HfC [Fm-3m], under uniaxial tension along [111], all other stress components relaxed by RPBE (remark: past the first instability in r2SCAN) => true stress in tension at 32.5% strain 76.4 GPa, true stress in tension at 35% strain 76.7 GPa, true stress in tension at 37.5% strain 76.4 GPa, true stress in tension at 40% strain 74.9 GPa
ZrC [Fm-3m], under uniaxial tension along [111], all other stress components relaxed by RPBE => true stress in tension at 1% strain 3.63 GPa, true stress in tension at 2.5% strain 9.07 GPa, true stress in tension at 5% strain 18.0 GPa, true stress in tension at 7.5% strain 26.5 GPa, true stress in tension at 10% strain 34.5 GPa, true stress in tension at 12.5% strain 41.7 GPa
ZrN [Fm-3m], pulled along [100] under a steady isostatic pressure of 4 GPa, otherwise free to deform, stress and strain zeroed after pressurization by r2SCAN => true stress in tension at 1% strain 5.06 GPa, true stress in tension at 2.5% strain 11.7 GPa, true stress in tension at 5% strain 20.7 GPa, true stress in tension at 7.5% strain 27.1 GPa
Mo [Im-3m], ordered Al-for-Mo substitution (1 per 16 Mo sites), neutral Mo15Al supercell, space group Pm-3m, uniaxial tension along [100], transverse stresses relaxed by PBEsol => true stress in tension at 1% strain 3.39 GPa, true stress in tension at 2.5% strain 8.12 GPa, true stress in tension at 5% strain 15.1 GPa, true stress in tension at 7.5% strain 20.6 GPa, true stress in tension at 10% strain 24.5 GPa, true stress in tension at 12.5% strain 26.0 GPa
NiSi [Pnma], MnP-type structure, axes b < a < c, in uniaxial strain normal to (010), lateral lattice held by r2SCAN (remark: not well converged with the k-mesh, so an early peak may not be real; past the first instability in r2SCAN) => true stress in tension at 33% strain 36.9 GPa, true stress in tension at 33.8% strain 37.0 GPa, true stress in tension at 34.5% strain 37.0 GPa, true stress in tension at 36% strain 36.7 GPa, true stress in tension at 36.8% strain 36.4 GPa, true stress in tension at 37.1% strain 36.3 GPa
NiAl [Pm-3m], under uniaxial tension along [210], all other stress components relaxed by r2SCAN => true stress in tension at 1% strain 1.59 GPa, true stress in tension at 2.5% strain 3.57 GPa, true stress in tension at 5% strain 6.45 GPa, true stress in tension at 7.5% strain 8.56 GPa, true stress in tension at 10% strain 10.1 GPa, true stress in tension at 12.5% strain 11.6 GPa
CoFe [Pm-3m], under uniaxial tension along [111], all other stress components relaxed by r2SCAN => true stress in tension at 1% strain 3.55 GPa, true stress in tension at 2.5% strain 8.26 GPa, true stress in tension at 5% strain 14.5 GPa, true stress in tension at 7.5% strain 19.3 GPa, true stress in tension at 10% strain 23.1 GPa, true stress in tension at 12.5% strain 26.0 GPa
LiF [Fm-3m], in tension along [111], other stresses relaxed by PBEsol => true stress in tension at 1% strain 1.44 GPa, true stress in tension at 2.5% strain 3.58 GPa, true stress in tension at 5% strain 7.09 GPa, true stress in tension at 7.5% strain 10.4 GPa, true stress in tension at 10% strain 13.7 GPa, true stress in tension at 12.5% strain 16.7 GPa
Pd2Si [P-62m], Fe2P-type, uniaxial tension along [10-10], other stress components relaxed by RPBE (remark: the structure may change to another form before the highest stress; past the first instability in r2SCAN) => true stress in tension at 30% strain 10.5 GPa, true stress in tension at 32.5% strain 10.6 GPa, true stress in tension at 35% strain 10.8 GPa, true stress in tension at 37.5% strain 11.1 GPa, true stress in tension at 40% strain 11.3 GPa, true stress in tension at 42.5% strain 11.5 GPa
VN [Fm-3m], under uniaxial tension along [111], all other stress components relaxed by RPBE (remark: in r2SCAN the structure is unstable, or nearly so, even before it's strained) => true stress in tension at 15% strain 37.8 GPa, true stress in tension at 17.5% strain 44.9 GPa, true stress in tension at 20% strain 52.3 GPa, true stress in tension at 22.5% strain 59.6 GPa, true stress in tension at 25% strain 66.3 GPa, true stress in tension at 27.5% strain 72.3 GPa
Si2N2O [Cmc21], sinoite structure, axes c < b < a, in tension along [010], other stresses relaxed by PBEsol => true stress in tension at 15% strain 32.2 GPa, true stress in tension at 17.5% strain 36.6 GPa, true stress in tension at 20% strain 40.5 GPa, true stress in tension at 22.5% strain 43.7 GPa, true stress in tension at 25% strain 46.5 GPa, true stress in tension at 27.5% strain 48.5 GPa
Ge [Fd-3m], ordered P-for-Ge substitution (1 per 16 Ge sites), neutral Ge15P supercell, space group R3m, uniaxial tension along [111], all other stress components relaxed by r2SCAN => true stress in tension at 1% strain 0.94 GPa, true stress in tension at 2.5% strain 2.60 GPa, true stress in tension at 5% strain 5.11 GPa, true stress in tension at 7.5% strain 7.43 GPa, true stress in tension at 10% strain 9.43 GPa, true stress in tension at 12.5% strain 11.0 GPa
Ru [Fm-3m], in tension along [110], other stresses relaxed by PBEsol => true stress in tension at 1% strain 5.00 GPa, true stress in tension at 2.5% strain 11.7 GPa
W [Im-3m], ordered Be-for-W substitution (1 per 16 W sites), neutral W15Be supercell, space group Pm-3m, uniaxial tension along [100], transverse stresses relaxed by r2SCAN => true stress in tension at 15% strain 26.3 GPa, true stress in tension at 17.5% strain 24.9 GPa
Ni3Si [Pm-3m], L12 structure, in tension along [111], other stresses relaxed by r2SCAN (remark: past the first instability in r2SCAN) => true stress in tension at 10% strain 26.4 GPa, true stress in tension at 12.5% strain 29.9 GPa, true stress in tension at 15% strain 32.3 GPa, true stress in tension at 17.5% strain 33.7 GPa, true stress in tension at 20% strain 34.4 GPa, true stress in tension at 22.5% strain 34.3 GPa
NbN [Fm-3m], uniaxial strain ⊥ (111), zero transverse strain by r2SCAN (remark: in r2SCAN the structure is unstable, or nearly so, even before it's strained) => true stress in tension at 18% strain 47.9 GPa, true stress in tension at 21% strain 53.3 GPa, true stress in tension at 24% strain 58.8 GPa, true stress in tension at 27% strain 64.0 GPa, true stress in tension at 30% strain 68.9 GPa, true stress in tension at 33% strain 73.2 GPa
Rh2Si [Pnma], Co2Si prototype, b < a < c setting, [001] tensile loading, other stresses relaxed to zero by r2SCAN => true stress in tension at 15% strain 11.0 GPa, true stress in tension at 17.5% strain 11.2 GPa, true stress in tension at 20% strain 11.2 GPa, true stress in tension at 22.5% strain 11.0 GPa
BaTiO3 [P4mm], tetragonal perovskite cell, [101] tension, otherwise stress-free by RPBE (remark: in r2SCAN the structure is unstable, or nearly so, even before it's strained; the structure may change to another form before the highest stress; past the peak, where the crystal may have given way) => true stress in tension at 5.6% strain 1.96 GPa
ZnS [F-43m], under uniaxial tension along [100], all other stress components relaxed by r2SCAN (remark: past the first instability in r2SCAN) => true stress in tension at 47.5% strain 31.9 GPa, true stress in tension at 50% strain 32.2 GPa, true stress in tension at 52.5% strain 32.1 GPa, true stress in tension at 55% strain 31.8 GPa, true stress in tension at 57.5% strain 31.0 GPa
NiGe [Pnma], MnP-type structure, axes b < a < c, in tension along [010], other stresses relaxed by PBEsol => true stress in tension at 15% strain 13.4 GPa, true stress in tension at 15.9% strain 13.6 GPa, true stress in tension at 16.2% strain 13.5 GPa, true stress in tension at 16.9% strain 13.2 GPa, true stress in tension at 17.5% strain 12.2 GPa
Ni2Si [Pnma], Co2Si-type structure, axes b < a < c, in tension along [100], other stresses relaxed by r2SCAN => true stress in tension at 6.6% strain 4.74 GPa, true stress in tension at 6.9% strain 4.68 GPa, true stress in tension at 7.2% strain 4.57 GPa, true stress in tension at 7.5% strain 4.46 GPa, true stress in tension at 10% strain 3.57 GPa
Al3Sc [Pm-3m], L12 structure, under a constant hydrostatic pressure of 4 GPa, in tension along [100], other stresses relaxed, stress and strain counted from the hydrostatic state by PBEsol (remark: past the first instability in r2SCAN) => true stress in tension at 30% strain 22.0 GPa, true stress in tension at 32.5% strain 21.9 GPa, true stress in tension at 35% strain 21.8 GPa, true stress in tension at 37.5% strain 21.8 GPa, true stress in tension at 40% strain 21.8 GPa, true stress in tension at 42.5% strain 21.9 GPa
V2AlC [P6_3/mmc], MAX phase, [0001] uniaxial tension, transverse stresses relaxed by r2SCAN => true stress in tension at 1% strain 2.93 GPa, true stress in tension at 2.5% strain 7.27 GPa, true stress in tension at 5% strain 14.1 GPa, true stress in tension at 7.5% strain 20.3 GPa, true stress in tension at 10% strain 25.4 GPa, true stress in tension at 12.5% strain 29.4 GPa
SiC [F-43m], pulled along [100] under a steady isostatic pressure of 4 GPa, otherwise free to deform, stress and strain zeroed after pressurization by r2SCAN => true stress in tension at 1% strain 3.61 GPa, true stress in tension at 2.5% strain 9.20 GPa, true stress in tension at 5% strain 18.9 GPa, true stress in tension at 7.5% strain 29.0 GPa, true stress in tension at 10% strain 39.1 GPa, true stress in tension at 12.5% strain 49.1 GPa
Co [P6_3/mmc], pulled along [0001] under a steady isostatic pressure of 4 GPa, otherwise free to deform, stress and strain zeroed after pressurization by RPBE (remark: past the first instability in PBEsol) => true stress in tension at 27.5% strain 36.2 GPa, true stress in tension at 30% strain 36.2 GPa, true stress in tension at 32.5% strain 35.9 GPa, true stress in tension at 35% strain 35.5 GPa, true stress in tension at 37.5% strain 35.0 GPa
BAs [F-43m], under a constant hydrostatic pressure of 4 GPa, in tension along [100], other stresses relaxed, stress and strain counted from the hydrostatic state by PBEsol => true stress in tension at 1% strain 2.61 GPa, true stress in tension at 2.5% strain 6.51 GPa, true stress in tension at 5% strain 13.1 GPa, true stress in tension at 7.5% strain 19.6 GPa, true stress in tension at 10% strain 25.9 GPa, true stress in tension at 12.5% strain 31.8 GPa
NbC [Fm-3m], in tension along [111], other stresses relaxed by RPBE => true stress in tension at 1% strain 4.18 GPa, true stress in tension at 2.5% strain 10.4 GPa, true stress in tension at 5% strain 20.3 GPa, true stress in tension at 7.5% strain 29.4 GPa, true stress in tension at 10% strain 38.1 GPa
CdSe [F-43m], under uniaxial tension along [100], all other stress components relaxed by PBEsol (remark: past the first instability in r2SCAN) => true stress in tension at 27.5% strain 11.7 GPa, true stress in tension at 30% strain 12.9 GPa, true stress in tension at 32.5% strain 14.0 GPa, true stress in tension at 35% strain 15.0 GPa, true stress in tension at 37.5% strain 15.9 GPa, true stress in tension at 40% strain 16.6 GPa
Cu [Fm-3m], ordered Y-for-Cu substitution (1 per 16 Cu sites), neutral Cu15Y cell with Im-3m symmetry, [110] tension, lateral contraction and shears free to relax by r2SCAN => true stress in tension at 6.2% strain 2.87 GPa, true stress in tension at 6.9% strain 2.80 GPa, true stress in tension at 7.5% strain 2.68 GPa
TiAl [P4/mmm], L1_0 phase strained along the normal of (110) with the in-plane dimensions held fixed by RPBE (remark: past the first instability in r2SCAN) => true stress in tension at 12% strain 14.3 GPa, true stress in tension at 15% strain 16.0 GPa, true stress in tension at 18% strain 17.2 GPa, true stress in tension at 21% strain 17.8 GPa, true stress in tension at 24% strain 18.1 GPa, true stress in tension at 27% strain 18.1 GPa
HfSi2 [Cmcm], C49-type, c < a < b, uniaxial tensile stress along [001], other stress components zero by PBEsol (remark: past the first instability in r2SCAN) => true stress in tension at 12.5% strain 19.0 GPa, true stress in tension at 15% strain 21.7 GPa, true stress in tension at 17.5% strain 23.9 GPa, true stress in tension at 20% strain 25.1 GPa, true stress in tension at 21.2% strain 25.2 GPa, true stress in tension at 21.9% strain 25.0 GPa
RhAl [Pm-3m], under uniaxial tension along [110], all other stress components relaxed by r2SCAN => true stress in tension at 1% strain 3.02 GPa, true stress in tension at 2.5% strain 7.29 GPa, true stress in tension at 5% strain 13.7 GPa, true stress in tension at 7.5% strain 19.0 GPa